At the DFT-PBEsol level, a neutral La vacancy defect (VLa) in LaAgF4 (space group R-3m, rhombohedral) (supercell size: 24 atoms) (remark: doubtful) shows a total spin moment per cell of 0.479 μB and a maximum atom-resolved spin moment of 0.294 μB. According to PBE+D3(BJ), a neutral Ga vacancy defect (VGa) in ordered In0.75Ga0.25Se (space group P3m1, trigonal) (supercell size: 32 atoms) (remark: doubtful: the moment doesn't fit the electron count, so bands are partly filled on this k-mesh) has a total spin moment per cell of 0.775 μB and a maximum atom-resolved spin moment of 0.069 μB. According to DFT (LDA), a neutral H vacancy defect (VH) in a sheet of Si3H (supercell size: 32 atoms) has a total spin moment per cell of 1 μB and a maximum atom-resolved spin moment of 0.209 μB. At the r2SCAN+D3(BJ)-ATM level, Sb substituting for Si (SbSi) in YScSi2O7 (space group C2, monoclinic) (sublattice concentration 1/6) shows a total spin moment per cell of 1 μB and a maximum atom-resolved spin moment of 0.223 μB.